First-principles data

crystal	case	theory	remark	N↑ − N↓ in the atom's Voronoi cell [electrons]
Si	aluminum interstitial (Al_{i}), charge +2, spin 1/2, about Td symmetry, nucleus: Si with 4 Si at 2.35 to 2.36 Å, 8.18 Å from the atom with the most spin, mean of 12 alike	PBEsol on HSE06 geometries	another electronic state than HSE06's; not a gapped ground state in this method	0.005